First-principles data

Crystal, System, Functional, Remark, Result
O vacancy with 2 N in place of 2 O beside it near the interface of amorphous SiO2 on amorphous InGaZnO4, "a-SiO2 side of interface 1, d = 0.3 Å", HSE06, one site in one model; a nearby site is lower; a lower state of another sort isn't counted; involves a charge at which two N have bonded as N2 or its anion; the defect moves or rebonds away from this site; includes a wider rearrangement of the stack; an unsure charge correction; not checked against measurements, "passivation energy E_pass with N2 and O2 molecules as atom reservoirs, negative for exothermic, at mid-gap E_F of amorphous InGaZnO4 5.54 eV"
O vacancy with 2 N in place of 2 O beside it near the interface of amorphous HfO2 on amorphous SiO2, "a-HfO2 side of interface 1, d = 1.2 Å", r²SCAN, one site in one model; a nearby site is lower; a lower state of another sort isn't counted; a lower structure may be missing; not checked against measurements, "passivation energy E_pass with N2 and O2 molecules as atom reservoirs, negative for exothermic, at mid-gap E_F of amorphous HfO2 6.67 eV"